compound; symmetry; case; functional; remark; result
InAl3P4; P-43m; Si on In's site, an ordered alloy; HSE06 + a hydrogenic model with r2SCAN's band mass; "the host's gap may be too narrow; this method missed its lab check"; "ε(+/0) − Ev 2.32 eV; Ec − ε(+/0) 0.08 eV"
Si(100)-(2×1), with one H on each dimer atom; -; one impact of a neutral 50 eV Ar atom, incident at 55° from the normal, on a line that passes 1.07 Å from H 1.4 Å above the top and 1.85 Å from Si at the top, slab at 0 K; RPBE on r2SCAN geometries; "not checked against measurements; a longer run might end differently; one trajectory, not a mean"; ΔE from the pre-impact slab and free projectile to the relaxed slab and everything that left it, at rest 9.19 eV
hexagonal La2O3; P-3m1; Ni on the La site, net charge +1, S = 2 spin state, roughly Cs-symmetric; DD-PBE0 on HSE06 geometries; a lower, rearranged state exists; "total spin population on the La atoms 0.02 electrons; total spin population on the Ni atoms 2.06 electrons; total spin population on the O atoms 1.93 electrons"
TiN(111)/m-HfO2(001)/TiN(111) stack; -; "Hf atom (bonded to 6 O at 2.05 to 2.23 Å and 1 N at 2.17 Å; bonded to the added N; 2.7 Å into the monoclinic HfO2(001) from the electrode's outer plane) at interstitial N (1.4 Å outside the electrode's outer plane) in a stack"; LAK ΔSCF on r2SCAN geometries; "atoms' shifts narrowly missed their lab check; one small model of the interface; a final state screened by an electron from the metal, up to 1 eV under the poorly screened one; the oxide's binding energies are probably too high"; offset of the solid's Fermi-referenced Hf 4f binding energy from the vacuum-referenced Hf 4f ionization energy of gaseous HfF4 -8.55 eV
AlCl adsorbed on Al/Co-terminated CoAl(110) precovered with 5.5 P per nm²; -; 0.91 nm² cell; r2SCAN+rVV10//rev-vdW-DF2; "the same calculation in rev-vdW-DF2 missed its lab check on clean surfaces; the energy of spin polarization is rev-vdW-DF2's; the slab's lower magnetic state isn't used"; "chemisorption or physisorption energy (negative if bound) -3.37 eV; adsorption energy difference from the bare surface (positive if weaker) 0.16 eV"
the gas-phase abstraction SiF4 + SiCl3 → SiF3 + SiCl3F; -; -; CCSD(T)//ωB97X-D3(BJ); -; 298 K reaction enthalpy 41.5 kJ mol⁻¹
the reaction Rh(hfac)(CO)2* → Rh(CF3C(O)CC(CF3)O)(CO)2* + H* on Rh(211) precovered with 5.6 CH3 per nm²; -; 1.78 nm² cell, hfac: hexafluoroacetylacetonate; harmonic transition-state theory on r2SCAN+rVV10//rev-vdW-DF2; "the same calculation in rev-vdW-DF2 missed its lab check on clean surfaces' barriers; the slab's lower magnetic state isn't used; may be too fast, as any rise to the separated fragments isn't counted"; "base-10 logarithm of the forward reaction rate constant in s⁻¹ at 200 °C 4.2; base-10 logarithm of the forward reaction rate constant in s⁻¹ at 300 °C 5.6; base-10 logarithm of the forward reaction rate constant in s⁻¹ at 400 °C 6.6; log10 of the reactive sticking coefficient at 300 °C, neglecting site blocking by the layer 0.0"
amorphous In-Zn-O with In:Zn = 1:3; -; "O atom (bonded to 1 In and 3 Zn; 2.96 Å from the defect) at an O vacancy with one H 3.5 Å away (charge -1; as H on metal; the missing O was bonded to 1 In and 3 Zn; the metals nearest to the vacant site are Zn at 1.5 Å, Zn at 2.0 Å, Zn at 2.1 Å, In at 2.1 Å and In at 3.5 Å)"; r²SCAN; "not checked against measurements; a learned potential made the glass; it may ionize in a larger cell; metals trap two of the electrons, and in HSE06 such forms are almost never as stable as charge +1; without the cell's charged background, about 0.2 eV higher per unit of positive charge; with the core hole its sign may differ"; "initial-state O 1s core-level shift (CLS) from the mean O binding energy in the defect-free film -0.28 eV; initial-state oxygen 1s core-electron binding energy minus that of the same atom without the defect -0.18 eV"